Within r2SCAN+U, orthorhombic NiCr₂ZrO₆ [Ibca, #73] is found to have a calculated least direct gap of 2.52 eV.
Within r²SCAN, orthorhombic BaBeO₂ [Cmce, #64] is found to have a bulk modulus of 107 GPa.
tetragonal MgZnS₂ [I4̄2d, #122] was studied in r2SCANh, where its formation energy equals -1.34 eV per atom.
Within r2SCAN+rVV10, the (100) surface of LiTlBr4 [I-4] is found to have an ionization energy of 7.62 eV.
triclinic LiCuZnIn₂Te₅ [P1, #1] was studied in r2SCAN+rVV10, where its calculated band gap equals 1.07 eV.
rhombohedral Ba₄Mo₂TcO₁₂ [R3̄m, #166] was studied in r2SCAN+U, where its density equals 6.50 g/cm³ and its energy above competing phases equals 14 meV/atom.
triclinic IrSiO₄ [P1, #1] (spin polarization neglected) was studied in r²SCAN, where its density equals 6.98 g/cm³, its cohesive energy equals 5.78 eV/atom and its states at Fermi level equals 0.255 per eV per atom.
Within r²SCAN, monoclinic InIr₂O₆ [P2₁/m, #11] is found to have a bulk modulus of 196 GPa.
tetragonal IrZnGa₂ [P4₂/mnm, #136] was studied in HSE, where its calculated band gap equals 0.00 eV.
Within r²SCAN, CuFe5N4 [P-4m2] is found to have a largest atomic moment of 3.13 μB, a magnetisation of 0.30 T, a size of the spin polarisation at Fermi level of 20 % and a lead of parallel spins over the best other order of -165 meV per magnetic atom.
Within r2SCAN+rVV10, In4As2S3 [P1] is found to have a volume of 26.8 Å³ per atom.
rhombohedral GaSiO₂ [R3̄m, #166] was studied in r²SCAN, where its formation energy equals -1.94 eV per atom.